With PET-MAD-S 1.6 (machine-learned potential), we obtain for a ScNbB3(001) slab [Cmcm] (d_slab = 10.9 Å) a surface energy γ of 3.39 J/m^2.
With r²SCAN, we obtain for an InAu2SnBi(010) slab [C2/m] (d_slab = 4.4 Å) a surface energy γ of 0.46 J/m^2.
Calculations on an Au2Ag3(010) slab [Immm] (d_slab = 8.2 Å) with MS-B86bl (remark: doubtful: it includes the strain energy of another functional's geometry) yield a surface energy γ of 0.95 J/m^2.
With PET-OMAD-S (machine-learned potential), we obtain for an Y5PdCu4(110) slab [P4/mmm] (d_slab = 7.3 Å) a surface energy γ of 1.04 J/m^2.
Calculations on the (0001) surface of Fe3Ni [R-3m] (6.5 Å film) with r²SCAN+rVV10 yield a surface energy γ of 2.99 J/m^2.
With r²SCAN, we obtain for a (11-20)-oriented surface of lanthanum cobalt manganite (La2CoMnO6) [R-3] (d_slab = 10.9 Å) a surface energy γ of 1.03 J/m^2.
With GGA-PBEsol, we obtain for a Cu8P(100) slab [I4/mmm] (d_slab = 7.6 Å) a surface energy γ of 1.65 J/m^2.
With BLYP, we obtain for a Mg2ScPd2(10-11) slab [P-3m1] (d_slab = 12.7 Å) (remark: doubtful: it includes the strain energy of another functional's geometry) a surface energy γ of 0.68 J/m^2.
Calculations on a MgFe6Ge4(0001) slab [R-3m] (d_slab = 6.5 Å) with GGA-PBEsol yield a surface energy γ of 1.63 J/m^2.
With OFR2, we obtain for an Ag3Te(10-11) slab [P63/mmc] (d_slab = 10.6 Å) (remark: doubtful: it includes the strain energy of another functional's geometry) a surface energy γ of 0.24 J/m^2.
With vdW-DF3-opt1, we obtain for a MgScRhPd(110) slab [F-43m] (d_slab = 4.5 Å) (remark: doubtful: it includes the strain energy of another functional's geometry) a surface energy γ of 1.51 J/m^2.
Calculations on the (010) surface of SrY2Te4 [Cmcm] (14.2 Å film) with r²SCAN yield a surface energy γ of 0.97 J/m^2.
With r²SCAN, we obtain for a La2SbO2(101) slab [I4/mmm] (d_slab = 11.5 Å) a surface energy γ of 0.73 J/m^2.
With PET-OMat-S (machine-learned potential), we obtain for the (111) surface of L12 TiAl3 [Pm-3m] (9.1 Å film) a surface energy γ of 1.03 J/m^2.
With r²SCAN, we obtain for a Zn3Al(11-20) slab [R-3m] (d_slab = 8.4 Å) a surface energy γ of 0.83 J/m^2.
With GGA-PBEsol, we obtain for a VSnS4(110) slab [Imma] (d_slab = 7.4 Å) a surface energy γ of 0.25 J/m^2.